{"formula": "As2BaSr2", "sg": "P-3m1", "xc": "mTASK", "effective mass of electrons [m₀]": 0.79}
{"formula": "ordered Al0.5Ga0.5OCl", "sg": "Pmm2", "xc": "r2SCAN+rVV10", "effective mass of electrons [m₀]": 0.44}